Q: What does r2SCAN-D4//ωB97X-D3(BJ) give for the gas-phase dissociative ionization e⁻ + Mg(vinyl)2 → Mg(vinyl)⁺ + C2H3 + 2 e⁻ (remark: not checked against measurements)?
A: The thermochemical threshold energy at 0 K is 9.56 eV.

Task: estimate the DFT (PBEsol) result for helium interstitial at an edge dislocation with Burgers vector b = 1/2⟨110⟩ in cubic Cu (Fm$\bar{3}$m, #225) (b = 1/2⟨110⟩, ξ ∥ ⟨112⟩, (111) glide plane, defect repeated periodically every 8.7 Å along the line) (remark: the same calculation in r2SCAN missed its lab check).
Answer: binding energy to the dislocation (positive if they attract) 0.91 eV

Q: What does CCSD(T)//PBE0-D3(BJ) give for the gas-phase reaction SiH2(PH3) → SiH2 + PH3 (remark: not checked against measurements)?
A: The bond dissociation enthalpy at 298 K is 93.9 kJ/mol.

Task: estimate the optB88-vdW//rev-vdW-DF2 result for the reaction Mo(Cp)* → Mo(cyclo[CCHCHCHCH])* + H* on Mo(110) (remark: the same calculation in rev-vdW-DF2 missed its lab check; the barrier may be too low, as DFT didn't follow the whole path).
Answer: activation barrier from the adsorbed reactant 0.74 eV

Task: estimate the ωB97X-D3(BJ) result for gaseous Si(tBu)F2⁻ (singlet, anion of: (tert-butyl)difluorosilicon).
Answer: Hirshfeld charge on the Si atom -0.05 e, Hirshfeld charge on the tert-butyl ligand -0.38 e and Hirshfeld charge on each F atom -0.28 e

Task: estimate the r2SCAN meta-GGA result for a Zn atom (bonded to 4 O; 2.54 Å from the defect) at an O vacancy (charge +2; the missing O was bonded to 1 In and 3 Zn; nearest metals Zn at 1.9 Å, Zn at 2.1 Å, In at 2.2 Å, Zn at 2.5 Å and Zn at 3.6 Å) in amorphous In-Ga-Zn oxide (In:Ga:Zn = 1:1:4) (remark: not checked against measurements; a learned potential made the glass; without the cell's charged background, about 0.2 eV higher per unit of positive charge; with the core hole its sign may differ).
Answer: initial-state Zn 1s binding-energy shift (relative to its element's mean in the defect-free film) 0.20 eV and initial-state Zn 1s binding-energy shift (relative to the same atom without the defect) 0.41 eV

Q: What does r2SCAN meta-GGA give for a Ga atom (bonded to 4 O; 3.48 Å from the defect) at interstitial H (charge +1; as a hydroxyl; nearest metals Zn at 2.3 Å, Zn at 2.5 Å, Ga at 2.5 Å, In at 2.9 Å and Ga at 3.0 Å) in amorphous In-Ga-Zn oxide (In:Ga:Zn = 1:1:2) (remark: not checked against measurements; a learned potential made the glass; without the cell's charged background, about 0.2 eV higher per unit of positive charge; with the core hole its sign may differ)?
A: The initial-state Ga 1s binding-energy shift (relative to its element's mean in the defect-free film) is -0.33 eV and the initial-state Ga 1s binding-energy shift (relative to the same atom without the defect) is -0.04 eV.

Q: What does HSE06 hybrid DFT give for $\mathrm{C_{Si}}$ in beta-N$_4$Si$_3$ (charge +1, spin 1/2, about Cs symmetry, nucleus: N with 2 Si at 1.72 to 1.73 Å, with the most spin)?
A: The principal ¹⁴N hyperfine value (smallest in size) is -12.1 MHz, the principal ¹⁴N hyperfine value (middle in size) is -12.9 MHz, the principal ¹⁴N hyperfine value (largest in size) is 99.6 MHz and the core-polarization part of the isotropic ¹⁴N hyperfine coupling is -37.1 MHz.

Q: What does B2GP-PLYP-D3(BJ)//ωB97X-D3(BJ) give for the gas-phase dissociative ionization e⁻ + GeF4(py) → GeF3(py)⁺ + F + 2 e⁻ (py: pyridine) (remark: not checked against measurements)?
A: The thermochemical threshold energy at 0 K is 11.37 eV.

Task: estimate the transition-state theory on HSE06-D3(BJ)//r2SCAN+rVV10 result for the reaction O-H* + Ru(EtCp)2 → O-Ru(EtCp)* + EtCpH (Ru(EtCp)2 = bis(ethylcyclopentadienyl)ruthenium) at a full inhibitor layer of acetylacetone (enol) (bound by Hacac + OH* → C5H7O2* + H2O; 3.3 per nm²), less one molecule per cell, on amorphous HfO2 with 6.7 OH per nm² (1.19 nm² cell, gas at 10 Pa) (remark: not checked against measurements; a higher saddle may lie on the way; from a constrained structure, not a true saddle; one patch of a glass that a learned potential made; with estimated vibrations).
Answer: log10 of the reverse rate constant in s⁻¹ (250 °C) 7.9 and log10 of the reaction probability per collision (250 °C) -30.5

Task: estimate the r2SCAN + Boltzmann transport with a constant mean free path result for monoclinic CaSb$_2$ (P2$_1$/m, #11) (DFT-r2SCAN optimised structure, b$_0$ < a$_0$ < c$_0$) (remark: not checked against measurements; without dispersion, so weakly bound layers or chains may lie too far apart).
Answer: transverse orbital magnetoresistance Δρ/ρ (averaged over three axes, with field times mean free path at 100 T nm) 3.5 %, transverse orbital magnetoresistance Δρ/ρ (averaged over three axes, with field times mean free path at 1000 T nm) 94 %, longitudinal orbital magnetoresistance Δρ/ρ (averaged over three axes, with field times mean free path at 100 T nm) 1.3 % and longitudinal orbital magnetoresistance Δρ/ρ (averaged over three axes, with field times mean free path at 1000 T nm) 23 %

Q: What does ωB97M-V//ωB97X-D3(BJ) give for the reactant complex of the gas-phase reaction Ru(chd)(CO)2 + B(OH)(OSiH3)2 → RuH(OB(OSiH3)2)(chd)(CO)2 (singlet; second reactant: a molecular model of boron's hydroxyl; surface modeled: silica; chd: 1,3-cyclohexadiene) (remark: not checked against measurements)?
A: The enthalpy at 298 K relative to the separated reactants is -64.8 kJ/mol.

Task: estimate the transition-state theory on r2SCAN+rVV10 result for the reaction O-[C4H12NSi]* + MoOCl4 → O-MoCl4(O[C4H12NSi])* at a full inhibitor layer of bis(dimethylamino)dimethylsilane (bound by SiMe2(NMe2)2 + H* → SiC4H12N* + C2H7N; 1.8 per nm²) on a-Al$_2$O$_3$ slab with 7.2 surface OH per nm² (at a gas pressure of 10 Pa, in a 1.11 nm² simulation cell) (remark: not checked against measurements; from a constrained structure, not a true saddle; one patch of a glass that a learned potential made; the product can fall back, so it assumes a further step that takes 1 s; the slab has a lower form; with estimated vibrations).
Answer: log10 of the net rate per site in s⁻¹, ignoring competing reactions (250 °C) -8.5, log10 of the net rate per site in s⁻¹, ignoring competing reactions (400 °C) -7.7 and log10 of the net rate per site in s⁻¹, ignoring competing reactions (550 °C) -8.8

Task: estimate the r2SCAN meta-GGA result for Sb on Ni's site in NiAl (Pm-3m) (remark: not checked against measurements; may not be converged with the cell's size).
Answer: formation energy relative to that of Sb's most stable site (extreme Ni-rich limit, where a native defect costs no energy) 3.26 eV, formation energy relative to that of Sb's most stable site (extreme Al-rich limit, where a native defect costs no energy) 1.21 eV and formation energy relative to that of Sb's most stable site (chemical potentials midway between their two extremes) 2.23 eV

Q: What does RPBE-D3//r2SCAN+rVV10 give for HBr adsorbed on bare β-Ga2O3(010) (coverage 0.73 per nm², intact) (remark: not checked against measurements; the surface is metastable, as it has a lower form; at best metastable, as a reacted form is lower in r2SCAN+rVV10)?
A: The adsorption energy (negative if bound) is -0.54 eV.

Task: estimate the r2SCAN meta-GGA result for GaN (wurtzite), Sc content 50% of cation sites (unstressed, disorder represented by a single Ga$_{24}$Sc$_{24}$N$_{48}$ quasirandom cell) (remark: not checked against measurements).
Answer: longitudinal sound speed along c at open circuit 6.62 km/s

Q: What does BEEF-vdW on rescaled rev-vdW-DF2 geometries give for N substituting for one Rh atom in the outermost plane of stepped Rh(211) (N shifts off the site during geometry optimization) (remark: the same calculation in rev-vdW-DF2 missed its lab check on pure metals; metastable, as the impurity lies lower away from the site)?
A: The substitution energy (N taken from gaseous NH3 minus 3/2 H2, Rh returned to solid Rh) is 1.00 eV and the segregation energy (from the like site 4.5 Å deep, negative if this site is favored) is -2.57 eV.

Task: estimate the r2SCAN meta-GGA result for a Zn atom (neighbours O at 1.94, 1.96, 2.01 and 2.03 Å; H at 1.80 Å; nearest metal Zn at 2.85 Å; 1.8 Å from the defect) at interstitial H (charge 0; as H on metal; nearest metals Zn at 1.8 Å, Zn at 1.8 Å, In at 2.1 Å, Zn at 2.9 Å and In at 3.5 Å) in In-Ga-Zn oxide (amorphous, 5:1:6 metal atomic ratio) (remark: a learned potential made the glass; the structure isn't a minimum in HSE06; this form is never the stable one in HSE06).
Answer: net s spin on the atom (in its PAW sphere) -0.009 electrons, net p spin on the atom (in its PAW sphere) -0.006 electrons and net d spin on the atom (in its PAW sphere) 0.064 electrons

Task: estimate the r2SCAN meta-GGA result for an H atom (of a hydroxyl; nearest O at 0.967 and 2.58 Å; its O has Zn at 1.99 Å (which has 4 O), Zn at 2.03 Å (4 O), Zn at 2.09 Å (4 O)) at interstitial H (charge +1; as a hydroxyl; nearest metals Zn at 2.5 Å, Zn at 2.5 Å, Zn at 2.5 Å, Ga at 3.2 Å and Ga at 3.2 Å) in In-Ga-Zn oxide (amorphous, 1:2:1 metal atomic ratio) (remark: such values missed their lab check, which had only other elements; a learned potential made the glass).
Answer: quadrupole coupling C_Q of ²H 0.299 MHz and field-gradient asymmetry η 0.01

Task: estimate the HSE06 on r2SCAN geometries result for an In atom (bonded to 6 O at 2.14 to 2.26 Å) (the higher in coupling of 2 such) in In-Ga-Zn oxide (amorphous, 2:1:1 metal atomic ratio) (no defects, quench #3) (remark: such values missed their lab check, which had only other elements; a learned potential made the glass).
Answer: quadrupole coupling C_Q of ¹¹⁵In 176 MHz

Task: estimate the r2SCAN meta-GGA result for an O atom (bonded to 1 Ga and 2 Zn at 1.84 to 1.94 Å) in amorphous ternary oxide containing gallium and zinc in a mole ratio of 1 to 2 (no defects, quench #2) (remark: such values missed their lab check; a learned potential made the glass).
Answer: quadrupole coupling C_Q of ¹⁷O 5.92 MHz and field-gradient asymmetry η 0.65

Task: estimate the r2SCAN+rVV10//rev-vdW-DF2 result for the reaction Sc(CH3NC(CH3)NCH2)(Me-amd)2* → Sc(Me-amd)2* + CH3NC(CH3)NCH2* on Sc/Si-terminated ScSi(010) (axes c < a < b) (Me-amd: N,N'-dimethylacetamidinate) (remark: this method puts whole depositions too far uphill; the program warned about an electronic state).
Answer: reaction energy (each species adsorbed separately) -0.25 eV

Q: What does ωB97X-D3(BJ) give for the gas-phase ligand-exchange reaction MoF$_6$ + SiH$_2$I$_2$ → MoF$_5$I + SiH$_2$FI?
A: The Mo-F distance (reacting bond in the first reactant) is 1.82 Å, the Mo-F Mayer bond order (reacting bond in the first reactant) is 0.97, the Hirshfeld charge on the Mo in the first reactant is 1.15 e, the Si-I distance (reacting bond in the second reactant) is 2.41 Å, the Si-I Mayer bond order (reacting bond in the second reactant) is 1.18 and the Hirshfeld charge on the Si in the second reactant is 0.24 e.

Q: What does RPBE-D3//r2SCAN+rVV10 give for atomic O adsorbed on bare InAs(110) (coverage 0.64 per nm²) (remark: the same calculation in r2SCAN+rVV10 missed its lab check; a bond of the surface opens)?
A: The adsorption energy (negative if bound) is -3.99 eV and the adsorption energy (against half a free O2 molecule) is -1.09 eV.

Task: estimate the HSE06-D3(BJ)//r2SCAN+rVV10 result for the reaction O-H* + SiMe2Cl2 → O-SiMe2Cl* + HCl (SiMe2Cl2 = dichlorodimethylsilane) on methylated amorphous SiO2 (a model of SiOCH), with 2.8 Si-CH3 and 1.4 OH per nm² (1.45 nm² cell) (remark: r2SCAN+rVV10 missed its lab check on barriers; one patch of a glass that a learned potential made; the slab may have a lower form).
Answer: activation barrier (from the adsorbed state) 1.16 eV and transition-state energy (relative to the separated reactants) 0.44 eV

Task: estimate the r2SCAN ΔSCF result for $\mathrm{N_{i}}$ in wurtzite AlN (charge +3, atom: Al with 3 N at 1.81 Å, 2.4 Å from the defect) (remark: such values missed their lab check, which had only other elements).
Answer: core-level Al 2p binding-energy shift (relative to the perfect crystal) 2.19 eV, initial-state part of the Al 2p shift (relative to the perfect crystal) 2.19 eV and final-state (screening) part of the Al 2p shift (relative to the perfect crystal) 0.00 eV

Task: estimate the LC-ωPBE-D3(BJ)/SMD//B3LYP-D4 with no outer waters result for the reaction of [Mo(H$_2$O)$_6$]³⁺ with NH$_2$OH in water to yield [Mo(NH$_2$OH)(H$_2$O)$_5$]³⁺ and H$_2$O (ligand, in any protonation state: hydroxylamine) (remark: the same calculation in ωB97M-V/SMD missed its lab check; the method's mean absolute error on like measurements is 8.8 log units).
Answer: log10 of the binding constant at 25 °C 6.8

Task: estimate the B3LYP-D4/C-PCM result for the intermediate in the aqueous oxidation of the Ge-Sn bond of Ge(OH)3-SnH3 (a cluster model of GeSn) by H2O2 (3 further explicit waters, etchant at 1 mol/L, multistep oxidation; at this point: adduct).
Answer: Ge-Sn distance (bond to the leaving group) 2.629 Å

Q: What does rev-vdW-DF2 give for SiN adsorbed at the Si-terminated (011) face of MnP-structured RhSi, with axes b < a < c?
A: The shortest bond from adsorbate N to surface Si is 1.73 Å, the shortest bond from adsorbate N to surface Rh is 2.25 Å, the shortest bond from adsorbate Si to surface Rh is 2.40 Å, the shortest bond from adsorbate Si to surface Si is 2.68 Å and the N-Si bond length within the adsorbate is 1.72 Å.

Q: What does r2SCAN+rVV10 give for ZnMe2 adsorbed on hydroxylated monoclinic ZrO2(-111), with 4.5 bridging OH per nm² (molecularly adsorbed at 0.75 per nm²) (remark: a bond of the surface opens)?
A: The shortest bond from adsorbate C to surface Zr is 2.67 Å, the shortest bond from adsorbate Zn to surface O is 2.08 Å and the largest change in Zn-C bond length on adsorption is 0.132 Å.

Q: What does r2SCAN-D4/SMD//B3LYP-D4 give for the reaction in which aqueous H2O2 retains its O–O bond while splitting the Nb–N bond of a NbO(OH)2-NHNbO(OH)2 cluster mimicking an oxidized niobium nitride surface (3 added explicit waters, c(etchant) = 1 mol/L, via initial addition of the new group to the metal) (remark: this method missed its lab check; rough, as its top isn't a saddle; the metal has fewer neighbors than in many solids, so may react far more easily than its film; the metal may hold too few waters; ωB97M-V's barriers on metals are below measured ones; forms with a further bridge, which can be much lower, were left out)?
A: The Gibbs energy barrier at 25 °C (largest rise from the reactants or any minimum reached first, even off the path) is 42.7 kJ/mol and the log10 of the Eyring rate per bond in s⁻¹ (25 °C, 1 mol/L of etchant) is 5.3.

Q: What does r2SCAN+rVV10 give for wz-AlN:Ca,Ti with 12.5% Ca and 12.5% Ti as percentages of all cation sites (unstressed, disorder represented by a single Al$_{36}$Ca$_6$Ti$_6$N$_{48}$ quasirandom cell)?
A: The effective coordination number of N is 3.6 and the mean bond length of N is 1.911 Å.